First-principles data

Compound	Space group	Method	VB1–VB2 splitting [eV]
KTlTiF6	No. 149	r2SCAN	1.29
kyawthuite (bismuth antimonate)	-	r2SCAN	0.40
Zn2InVO6	No. 15	r2SCAN	0.00
RbCaVS4	No. 11	r²SCAN+rVV10	0.00
calcium nitride bromide (Ca2NBr)	No. 166	r2SCAN	0.00
Pr5C2Br9	P21/c	r²SCAN+rVV10	0.00
CsCdGaBr4	No. 11	r²SCAN+rVV10	0.00
Cu3AuS2	P1	r2SCAN	0.52
LiSrP	No. 194	r2SCAN	0.00
ErMo2SbO9	No. 15	r2SCAN	0.00
CaZnPI	No. 166	r²SCAN+rVV10	0.00
ZnAlSbTe	No. 160	r²SCAN+rVV10	0.00
Cu2ZnIn2S5	No. 8	r2SCAN	0.18
KTl2AgF8	No. 47	r2SCAN	0.00
C8H18N3S3V	No. 4	r²SCAN+rVV10	0.00
Rb3K2InCl6	No. 12	r²SCAN+rVV10	1.71
SrBiO2(NO3)	No. 8	r2SCAN	0.43
BaY2ZnS5	No. 140	r2SCAN	0.58
SrPdCl6	No. 166	r²SCAN+rVV10	0.39
Fr2ZrBr6	No. 225	r²SCAN+rVV10	0.00
Li4OCl2	I4/mmm	r2SCAN	0.00
Zn3InAlSe6	No. 146	r²SCAN+rVV10	0.07
C7H7BrN2S	P-1	r²SCAN+rVV10	0.00
K2Ba(SO4)2	R-3m	r2SCAN	0.00
CsScGeS3	No. 11	r²SCAN+rVV10	0.89
CsMgAs	No. 129	r²SCAN+rVV10	0.00
C14H13N3O6	No. 4	r²SCAN+rVV10	0.17
sodium bismuth tetrafluoride (NaBiF4)	No. 123	r2SCAN	1.17
C14H14B2N2NiO8S4	No. 2	r²SCAN+rVV10	0.50
Sr3N2	C2/m	r2SCAN	0.05
Y2ZrO5	No. 62	r2SCAN	0.09
Fr2MgFe(CN)6	No. 225	r2SCAN	0.00